At the ωB97X-D3(BJ) level, the association complex formed by TaH3Br2 and BH3 in the gas phase before they exchange ligands to yield TaH4Br and BH2Br (singlet state) shows a Ta-Br distance (bond that the reaction breaks) of 2.44 Å, a Ta-Br Mayer bond order (bond that the reaction breaks) of 1.16, a B-H distance (bond that the reaction breaks) of 1.27 Å, a B-H Mayer bond order (bond that the reaction breaks) of 0.62, a Ta-H distance (bond that the reaction forms) of 2.00 Å and a Ta-H Mayer bond order (bond that the reaction forms) of 0.32.